{"compound": "C11b MoSi₂ with Mg substituted on Mo sites at the (112)[11̄0] symmetric tilt grain boundary", "system": "one impurity atom per 0.82 nm²", "method": "r2SCAN meta-GGA", "remark": "not checked against measurements", "E_seg,min (from a substitutional site in bulk MoSi₂, negative if bound) [eV]": -1.42}